DFT results

When HfN/HfO2 (2.1 nm)/SiO2 (0.5 nm) with 2 C and 1 N in the oxygen plane is calculated with Tsu-Esaki tunnelling with the PBEsol/HSE06 barrier and PBEsol band mass, the log₁₀ of the leakage current density through the gate stack is -3.52 A/cm².